Simulation summary

Q: What does r2SCAN+rVV10 give for Br7Ge2Rb3 (P2_1/c, monoclinic)?
A: The magnetic moment per atom is 0.00 μB/atom.

Q: What does DFT (PBEsol) give for Tc2OsC (P-6m2)?
A: The magnetic moment per atom is 0.00 μB/atom.

Q: What does PBE0 give for BaBi2Mg4Sn (R-3m, rhombohedral)?
A: The magnetic moment per atom is 0.00 μB/atom.

Task: estimate the r2SCAN+U result for ramsdellite manganese(IV) oxide.
Answer: magnetic moment per atom 0.00 μB/atom

Task: estimate the r2SCAN meta-GGA result for O4Sc5 (I4/m, tetragonal).
Answer: magnetic moment per atom 0.00 μB/atom

Task: estimate the r2SCAN+rVV10 result for AsKPb (Pnma, orthorhombic).
Answer: magnetic moment per atom 0.00 μB/atom

Q: What does r2SCAN meta-GGA give for AlO4Pt (I4_1md, tetragonal)?
A: The magnetic moment per atom is 0.17 μB/atom.

Task: estimate the r2SCAN meta-GGA result for Zn6Mn5Ge3N14 (P1) (remark: the magnetic order is undecided).
Answer: magnetic moment per atom 0.00 μB/atom

Task: estimate the r2SCAN meta-GGA result for Co14FeGe (P4/mmm, tetragonal).
Answer: magnetic moment per atom 1.73 μB/atom

Task: estimate the r2SCAN meta-GGA result for CuLiSb (P6_3mc, hexagonal).
Answer: magnetic moment per atom 0.00 μB/atom

Task: estimate the r2SCAN meta-GGA result for AlCuGeSe4 (I-4, tetragonal).
Answer: magnetic moment per atom 0.00 μB/atom

Task: estimate the r2SCAN meta-GGA result for Bi2S2Te (R3m, rhombohedral).
Answer: magnetic moment per atom 0.00 μB/atom

Task: estimate the r2SCAN+rVV10 result for SiTe3Y (R-3, rhombohedral).
Answer: magnetic moment per atom 0.00 μB/atom

Task: estimate the r2SCAN+rVV10 result for ordered In0.8Ga0.2N (I-4, tetragonal).
Answer: magnetic moment per atom 0.00 μB/atom

Q: What does r2SCAN meta-GGA give for F3Li3MgNiO2 (I4mm, tetragonal)?
A: The magnetic moment per atom is 0.00 μB/atom.

Task: estimate the r2SCAN+rVV10 result for NSn2Th (P4/nmm, tetragonal).
Answer: magnetic moment per atom 0.00 μB/atom